{"formula": "GaAl7N8", "sg": "Amm2", "case": "neutral Al vacancy (site 3 of 5), 48-atom cell, from the pure elements", "xc": "r²SCAN", "E_f [eV]": 8.5}
{"formula": "Ga₂In₃As₄Sb", "sg": "Cm, #8", "case": "neutral Ga on the In site (GaIn) (site 2 of 3), relative to the pure elements, supercell of 30 atoms", "xc": "SevenNet-l3i5 (machine-learned potential)", "E_f [eV]": -0.1}
{"formula": "In3Al5PAs7", "sg": "Cm", "case": "neutral P interstitial, 48-atom cell, from the pure elements", "xc": "r²SCAN", "E_f [eV]": 2.7}
{"formula": "Ce5Fe2B6", "sg": "R-3m", "case": "neutral Ce vacancy (14-fold site), 52-atom cell, from the pure elements", "xc": "r²SCAN", "remark": "doubtful: this method may have relaxed the cell to another structure than the given one", "E_f [eV]": 2.2}
{"formula": "Nb5Ge", "sg": "Cmmm", "case": "neutral Ge vacancy, 24-atom cell, Ge-rich", "xc": "GGA-PBEsol", "E_f [eV]": 3.4}
{"formula": "Sb₄Se₃", "sg": "R3̄m, #166", "case": "neutral interstitial Sb (Sbᵢ), in the antimony-rich limit, using a cell of 28 atoms", "xc": "PET-OMat-S+D3(BJ) (machine-learned potential)", "E_f [eV]": 2.2}
{"formula": "Zr2TaSnSe8", "case": "neutral Se vacancy (site 4 of 8) in a sheet, 36-atom cell, from the pure elements", "xc": "GGA-PBEsol", "E_f [eV]": 2.1}
{"formula": "NbCa₂N₃", "sg": "Cmc2₁, #36", "case": "neutral Ca vacancy (VCa), relative to the pure elements, supercell of 36 atoms", "xc": "GGA-PBEsol", "E_f [eV]": 6.8}
{"formula": "CsK2CoO2", "sg": "I4/mmm", "case": "neutral O vacancy, 30-atom cell, from the pure elements", "xc": "r²SCAN", "E_f [eV]": 6.0}
{"formula": "AlCo₂Ge", "sg": "Fm3̄m, #225", "case": "neutral Ge on the Al site (GeAl), relative to the pure elements, supercell of 32 atoms", "xc": "HSE06", "remark": "doubtful: it includes the strain energy of another functional's geometry", "E_f [eV]": 1.3}
{"formula": "Nb₈Ta₃", "sg": "C2/m, #12", "case": "neutral Nb vacancy (VNb) (next to 7 Nb and 1 Ta), in the tantalum-rich limit, using a cell of 33 atoms", "xc": "r²SCAN", "E_f [eV]": 3.0}
{"formula": "ZnTiF6", "sg": "P-31c", "case": "neutral Zn vacancy, 48-atom cell, from the pure elements", "xc": "vdW-DF2", "remark": "doubtful: it includes the strain energy of another functional's geometry", "E_f [eV]": 9.3}
{"formula": "Zr4Co7Ge6", "sg": "Im-3m", "case": "neutral Co-on-Zr antisite, 34-atom cell, from the pure elements", "xc": "GAM", "remark": "doubtful: it includes the strain energy of another functional's geometry", "E_f [eV]": 2.7}
{"formula": "Hf2Pt3Pd3", "sg": "P63/mmc", "case": "neutral Pt-on-Pd antisite, 32-atom cell, from the pure elements", "xc": "mBEEF", "remark": "doubtful: it includes the strain energy of another functional's geometry", "E_f [eV]": -0.3}
{"formula": "Sc₃Mg₅", "sg": "I4/mmm, #139", "case": "neutral Sc vacancy (VSc) (14-fold site), in the magnesium-rich limit, using a cell of 32 atoms", "xc": "PET-OMAD-S (machine-learned potential)", "E_f [eV]": 1.0}
{"formula": "Al₂In₂AsSb₃", "sg": "Pm, #6", "case": "neutral In vacancy (VIn) (next to 4 Sb), relative to the pure elements, supercell of 32 atoms", "xc": "HSE06", "remark": "doubtful: it includes the strain energy of another functional's geometry", "E_f [eV]": 2.8}
{"formula": "Al₄Ag₂Ni", "sg": "I4mm, #107", "case": "neutral Ni on the Ag site (NiAg) (site 2 of 2), relative to the pure elements, supercell of 35 atoms", "xc": "LDA", "remark": "doubtful: it includes the strain energy of another functional's geometry", "E_f [eV]": -0.4}
{"formula": "ZrNbMo", "sg": "Imma", "case": "neutral Mo-on-Zr antisite, 36-atom cell, from the pure elements", "xc": "HSE06", "remark": "doubtful: it includes the strain energy of another functional's geometry", "E_f [eV]": 1.0}
{"formula": "CuNi", "sg": "P6₃/mmc, #194", "case": "neutral Ni vacancy (VNi), in the copper-rich limit, using a cell of 36 atoms", "xc": "SevenNet-l3i5 (machine-learned potential)", "E_f [eV]": 1.2}
{"formula": "PbTl₂NiO₆", "sg": "C2, #5", "case": "neutral Tl vacancy (VTl), relative to the pure elements, supercell of 30 atoms", "xc": "r²SCAN+rVV10", "remark": "doubtful: it includes the strain energy of another functional's geometry", "E_f [eV]": 4.0}
{"formula": "ZrHfAsP", "sg": "P3̄m1, #164", "case": "neutral Hf vacancy (VHf), relative to the pure elements, supercell of 32 atoms", "xc": "GGA-PBEsol", "E_f [eV]": 3.8}
{"formula": "Cu₃SrO₄", "sg": "Cmmm, #65", "case": "neutral Sr vacancy (VSr), relative to the pure elements, supercell of 32 atoms", "xc": "GGA-PBEsol", "remark": "doubtful", "E_f [eV]": 6.3}
{"formula": "AlGa₂N₂P", "sg": "P3m1, #156", "case": "neutral N vacancy (VN) (next to 3 Al and 1 Ga), relative to the pure elements, supercell of 24 atoms", "xc": "PET-OMAD-S (machine-learned potential)", "E_f [eV]": 4.1}
{"formula": "HfZr2MoN4", "sg": "P3m1", "case": "neutral Zr-on-Hf antisite, 32-atom cell, from the pure elements", "xc": "PET-OMat-S (machine-learned potential)", "E_f [eV]": 0.0}
{"formula": "Al₃Co", "sg": "P4₂/mnm, #136", "case": "neutral Co vacancy (VCo), in the aluminum-rich limit, using a cell of 32 atoms", "xc": "HSE06", "remark": "doubtful: it includes the strain energy of another functional's geometry", "E_f [eV]": 0.5}
{"formula": "Sn₃AuSr₃", "sg": "P1̄, #2", "case": "neutral Au on the Sn site (AuSn) (next to 2 Sn), relative to the pure elements, supercell of 28 atoms", "xc": "GGA-PBEsol", "E_f [eV]": 0.4}
{"formula": "Pt₃CoZr₂Si₄", "sg": "P4̄m2, #115", "case": "neutral Zr vacancy (VZr), relative to the pure elements, supercell of 40 atoms", "xc": "GGA-PBEsol", "E_f [eV]": 3.9}
{"formula": "PtPd5Ag4", "sg": "P4/mmm", "case": "neutral O interstitial, 40-atom cell, from the pure elements", "xc": "SCAN+rVV10", "remark": "doubtful: it includes the strain energy of another functional's geometry", "E_f [eV]": 0.9}
{"formula": "CaPt3P", "sg": "Pm", "case": "neutral Pt vacancy (9-fold site), 30-atom cell, from the pure elements", "xc": "r²SCAN+SOC", "remark": "doubtful: it includes the strain energy of another functional's geometry", "E_f [eV]": 1.1}
{"formula": "YSc2Pt9", "sg": "P4/mmm", "case": "neutral Pt vacancy (site 4 of 4), 24-atom cell, from the pure elements", "xc": "MACE-MPA-0 (machine-learned potential)", "E_f [eV]": 1.6}
{"formula": "Hf3Co3Ga", "sg": "Cmcm", "case": "neutral Hf-on-Ga antisite, 42-atom cell, from the pure elements", "xc": "r²SCAN", "E_f [eV]": 1.3}
{"formula": "IrMgP", "sg": "P31m, #157", "case": "neutral P vacancy (VP) (next to 6 Ir and 3 Mg), relative to the pure elements, supercell of 27 atoms", "xc": "r²SCAN+rVV10", "remark": "doubtful: it includes the strain energy of another functional's geometry", "E_f [eV]": 0.1}